First-principles data

r2SCAN meta-GGA predicts that PdAg4Au5 (P4/mmm) has a worst-axis resistivity scaling figure of merit ρ_0 × λ of 13.7 ×10⁻¹⁶ Ω m².